DFT results

crystal & symmetry & system & method & remark & result \\
\hline
4H-SiC & P63mc & O on C's site next to O on C's site, 4H polytype, charge 0, C1 symmetry, local vibrational mode: the highest of 2, mainly a stretch of Si-O & HSE06 at r²SCAN's lattice & may lie within the host's longitudinal optical band & ω_harm 1007 1/cm \\
a single W adatom on W(110) with Ge in a quarter of its top layer & - & - & PBEsol & the same calculation in r2SCAN+rVV10 missed its lab check on metal adatoms; the added element's arrangement is assumed & adatom binding energy relative to the free atom (negative = bound) -6.741 eV \\
monoclinic HfO2 & P21/c & Zr on Hf's site next to interstitial H, charge +1, atom: O with 1 H at 0.98 Å, 2 Hf at 2.18 to 2.19 Å and 1 Zr at 2.30 Å, 1.0 Å from the defect & r²SCAN ΔSCF & such values missed their lab check & O 1s XPS chemical shift vs. the equivalent site in the defect-free crystal 2.50 eV; ΔE_B(O 1s) relative to the perfect-crystal O site average 2.25 eV; initial-state contribution to the O 1s core-level shift relative to the same site in the perfect crystal 1.82 eV; core-hole screening component of the oxygen 1s XPS chemical shift vs. the same crystallographic site in the defect-free crystal 0.68 eV \\
a-Al2O3/a-InGaZn4O7 stack & - & O atom (bonded to 3 Al at 1.73 to 2.01 Å; 1.4 Å from the defect's centre; 2.3 Å into the amorphous Al2O3 from the interface) at an O vacancy with added 2 H (charge +2; 1.4 Å into the amorphous Al2O3 from the interface) in a stack & HSE06 ΔSCF & atoms' shifts narrowly missed their lab check; one small model of the interface; includes a wider rearrangement of the stack & O 1s chemical shift relative to the same atom in the absence of the defect 1.71 eV \\
interstitial H in amorphous InGaZnO4 (cooled at 3 K/ps) & - & 168-atom sample no. 5 & r²SCAN + transition-state theory & a learned potential made the glass; not checked against measurements & proton-to-deuteron diffusion coefficient ratio at 100 °C 2.5; proton-to-deuteron diffusion coefficient ratio at 200 °C 2.1; proton-to-deuteron diffusion coefficient ratio at 300 °C 1.8; proton-to-deuteron diffusion coefficient ratio at 400 °C 1.6 \\
the reaction AlH(CH3)I* → AlHI* + CH3* on Al-terminated Al3Ti(110) & - & - & harmonic transition-state theory on RPBE//rev-vdW-DF2 & - & log10 k_fwd (s⁻¹) at 200 °C 7.6; log10 k_fwd (s⁻¹) at 300 °C 8.3; log10 k_fwd (s⁻¹) at 400 °C 8.9; log10 of the reverse rate coefficient in s⁻¹ per surface site at 300 °C, for unit coverages of the reacting species 11.0; log10 of the probability of reaction per surface impingement from the gas at 300 °C 0.0 \\
elementary step CHOH* + * → CH* + OH* on Ru(0001) & - & - & r²SCAN+rVV10//rev-vdW-DF2 & not checked against measurements & reaction energy with each species adsorbed separately -1.39 eV \\
dissociation of gaseous C2H3 into CH2 and CH & - & parent molecule: vinyl radical & B2GP-PLYP-D3(BJ)//ωB97X-D3(BJ) & not checked against measurements & bond dissociation energy at 0 K 7.01 eV \\
beta-Si3N4 & - & titanium in an interstitial position, charge +2, spin 1, about S6 symmetry, nucleus: Si with 4 N at 1.70 to 1.77 Å, 2.84 Å from the atom with the most spin, mean of 6 alike & HSE06 & the isotropic part lacks core polarization & ²⁹Si isotropic hf coupling (A_xx + A_yy + A_zz)/3 -1.02 MHz; anisotropic ²⁹Si hyperfine constant b (A∥ = a + 2b) -0.61 MHz \\
nickel silicide (Ni2Si) & Pnma & exactly stoichiometric & PBEsol + transition-state theory with r²SCAN vibrations & the same calculation in r2SCAN missed its lab check on diffusion in compounds; a lower path may exist & local Arrhenius slope −k_B ∂ln D/∂(1/T) at 300 °C for net-transport, non-tracer D of whole formula units along b 3.06 eV; base-10 logarithm of the formula-unit diffusion coefficient for net, non-tracer transport along [010], in cm²/s, at 100 °C -42.7; base-10 logarithm of the formula-unit diffusion coefficient for net, non-tracer transport along [010], in cm²/s, at 300 °C -28.4; base-10 logarithm of the formula-unit diffusion coefficient for net, non-tracer transport along [010], in cm²/s, at 400 °C -24.3 \\
oxygen vacancy in amorphous In–Ga–Zn–O (In:Ga:Zn = 1:3:6) & - & S7 (154-atom structural model) & DD-PBE0 + transition-state theory with r²SCAN prefactors & a learned potential made the glass; not checked against measurements & E_a(D) of the defect (q = +2, 100–400 °C) 1.89 eV; log10 of the diffusion pre-exponential factor D_0 in cm²/s, charge state +2, 100 to 400 °C -2.3 \\
amorphous InGaZnO_x (In/Ga/Zn molar ratio 5/1/3) & - & O atom (bonded to 2 In and 1 Ga; 2.86 Å from the defect) at interstitial H (charge +1; as a hydroxyl; nearest metals Zn at 2.4 Å, In at 2.6 Å, Ga at 2.6 Å, In at 2.8 Å and In at 3.1 Å) & r2SCAN & such values missed their lab check; a learned potential made the glass & C_Q(¹⁷O) 5.27 MHz; asymmetry parameter of the nuclear quadrupole interaction 0.34 \\